Computed values

compound, space group, functional, V/N [A^3/atom]
Pb3SnTe4, P4/mmm, r2SCAN+rVV10, 33.6
rhombohedral Nd₂InTe, R3̄m, r2SCAN+rVV10, 32.1